According to r2SCAN+rVV10, the reaction H2 → H* + H* (dissociative adsorption) on bare MgO(100) (1.41 nm² cell) has a change in the pre-reaction adsorption energy on including ZPE of 0.08 eV.
According to r2SCAN+rVV10, the reaction O-SnCl3* + H2O → O-SnCl2(OH)* + HCl (co-reactant's ligand exchange; following O-H* + SnCl4 → O-SnCl3* + HCl; the grafted Sn is bonded to one O and one OH of the surface) on hydroxylated wurtzite ZnO(0001), with 5.6 bridging OH per nm² (1.08 nm² cell) (remark: the polar slab has an unscreened field) has a change in the pre-reaction adsorption energy on including ZPE of 0.12 eV and a zero-point correction to ΔE_rxn, from the separated reactants to the separated products of -0.06 eV.
At the r2SCAN+rVV10 level, the reaction Pt(MeCp)Me3 → Pt(MeCp)Me2* + Me* (dissociative adsorption) on Ir(111), with a quarter layer of O in fcc hollows (2×2) (1.02 nm² cell) shows a change in the pre-reaction adsorption energy on including ZPE of -0.03 eV and a zero-point vibrational energy (ZPVE) correction to the reaction energy of the product relative to the separated reactants of -0.01 eV.
At the r2SCAN+rVV10 level, the etch step (*N)2(*NH)Si(OH) + H2O(g) → (*N)2Si(OH)2···*NH2 (H2O adding across the Si-N back bond (to *NH), with a neighbouring group of the surface as the proton's relay) on amorphous Si3N4 slab bearing 4.3 NH2 and 4.3 NH per square nanometer of surface (at the Si that starts bonded to O at 1.64, N at 1.71, N at 1.79 and N at 1.86 Å, 1.16 nm² cell) (remark: one patch of a glass that a learned potential made; one site of one small amorphous model; the surface is metastable, as it has a lower form) shows a ZPE(adsorbed reactant state) − ZPE(separated reactants) of 0.11 eV.
According to r2SCAN+rVV10, the etch step (*Si)2(*SiCl)SiCl + Cl(g) → (*Si)2SiCl2 + *SiCl• (Cl• breaking the Si-Si dimer bond; biaxially strained by +2%) on Cl-terminated Si(100)-(2×1), one Cl per dimer atom (1.23 nm² cell) (remark: without the halogen atom's spin-orbit coupling) has a ZPE contribution to the adsorption energy of the unreacted adsorbed state of 0.01 eV and a zero-point vibrational energy correction to the reaction energy, separated reactants to product of 0.03 eV.
According to r2SCAN+rVV10, the ligand transfer F* + B(CH3)3 → CH3* + BF(CH3)2, which hands CH3 to a top La atom (originally bonded to 9 F) on LaF3(0001) surface (1.33 nm² cell) has a ZPE contribution to the adsorption energy of the unreacted adsorbed state of 0.09 eV and a change in zero-point energy from the separated reactants to the separated products of -0.03 eV.